Simulation summary

r2SCAN+rVV10 predicts that KSn2I5 [I4/mcm] has an energy separation between the highest and second-highest valence bands at the VBM k-point of 0.22 eV, a minimum energy separation to the next conduction band for states near the CBM of 0.61 eV and a minimum energy spacing between the highest and second-highest valence bands near the band edge of 0.00 eV.
r2SCAN predicts that BiHgSn$_{2}$F$_{4}$ [P$\bar{1}$, #2] (spin-restricted) has an E$_{form}$ of -1.7 eV/atom.